First-principles data

crystal, theory, remark, result
wurtzite-type AlN(10−10) covered by Al3Sc(111), r2SCAN+rVV10, this method failed its lab check, separation work 2.22 J m⁻²; adhesion work (no more than twice the surface energy of the metal) 2.22 J m⁻²; wetting angle θ 61 deg
cubic Laves phase ZrW2(111) grown on rhombohedral MoS2(0001), r2SCAN+rVV10, this method failed a lab check: work of separation, ideal work of separation (W_sep) 2.59 J m⁻²